r²SCAN gives CsRbTeCl4Br2 (I-4m2, #119) a calculated electronic band gap of 2.43 eV. HSE06 predicts that the (010) surface plane of SnBiSe3 (P21/m, #11) (thickness t = 4.0 Å) has a calculated electronic band gap of 0.27 eV. HSE06 gives Zr2CoRuSi2 (C2/m, #12) an electronic DOS in a window of about ±0.4 eV centered on the Fermi energy of 0.388 states/eV per atom. MS0 gives FeCoSb4 (P2/m, #10) an electronic DOS in a window of about ±0.4 eV centered on the Fermi energy of 0.216 states/eV per atom, a spin polarization ratio near the Fermi energy of -7.88 % and a largest on-site spin moment of 0.726 μ_B. HSE06 gives the (001) surface plane of HfTi5In6 (Immm, #71) (thickness t = 12.6 Å) a workfunction of 4.18 eV. r²SCAN gives a Cu atom occupying a Co lattice site (site 3 of 4) in Ta2MoCo9 (P4/mmm, #123) (1 out of 36) a ΔE_sub of 0.41 eV. r2SCAN+SOC gives the (110) surface plane of titanium monoselenide (Pnma, #62) (thickness t = 9.0 Å) an electronic DOS in a window of about ±0.2 eV centered on the Fermi energy of 0.764 states/eV per atom. MACE-MPA-0 (machine-learned potential) gives CoCu5Al (R3m, #160) a Hill shear modulus of 52.66 GPa, a Young's modulus E in the Hill approximation of 139.6 GPa, a c11 of 223.8 GPa, a c12 of 100.5 GPa, a c13 of 78.02 GPa and a c33 of 238.6 GPa. r²SCAN gives GaAl3N3P (Cm, #8) an electronic DOS in a window of about ±0.4 eV centered on the Fermi energy of 0.087 states/eV per atom. LDA predicts that a neutral Cu interstitial in KNiIrCl6 (P312) (27-atom cell) has a total spin magnetic moment of the cell of 5 μ_B and a largest on-site spin moment of 1.245 μ_B. HSE06 gives a (010) surface slab of MgCdZn3Te5 (about 9 Å thick, orientation given in the ordered crystal's axes, with sulfur in place of the outermost tellurium) a valence band maximum below the vacuum level of 5.97 eV. GGA-PBEsol gives a (110) surface slab of Ti2WRh (with a thickness of about 9 Å) a workfunction of 4.52 eV.